Calculated properties

Crystal & Space group & Case & experimental value & Method & Remark & ε(0) \\
\hline
TaNS & C2/m & - & - & GGA-PBEsol & doubtful: it relaxed to a cell whose proportions differ from the given one's by over 8% & 16 \\
YTaN2O & Ima2 & - & - & GGA-PBEsol & - & 145 \\
BaLa2ZnSe5 & #140 & - & - & GGA-PBEsol & doubtful & 23 \\
FrBiF6 & #148 & - & - & GGA-PBEsol & - & 6 \\
m-lanthanum orthoniobate & - & +1.2% (001) biaxial strain & unstrained LaNbO4 (C2/c): static permittivity = 19.3 (microwave dielectric ceramic) & r²SCAN & - & 19 \\
Rb4HFBr2 & #10 & - & - & GGA-PBEsol & - & 7 \\
Mg2S3O & #4 & - & - & r²SCAN & - & 12 \\
MgGeSe2 & #164 & - & - & GGA-PBEsol & doubtful & 53 \\
BaSrAg2Te2F2 & #99 & - & - & GGA-PBEsol & - & 14 \\
CsAgS & #129 & - & - & GGA-PBEsol & doubtful & 14 \\
Rb2PdS2 & #71 & - & - & GGA-PBEsol & - & 9 \\
SrZnO2 & R-3m & +2% biaxial strain in the (10-10) plane & - & r²SCAN+D4 & - & 7 \\
KZn2BO3Cl2 & R32 & - & - & r²SCAN & - & 5 \\
RbNaMg2P2 & #99 & - & - & SG4 & doubtful & 13 \\
CaInAlCl2F4 & #5 & - & - & r²SCAN & - & 13 \\
Sr2OI2 & #72 & +2% (100) biaxial strain, out-of-plane dimension fixed & - & GGA-PBEsol & - & 12 \\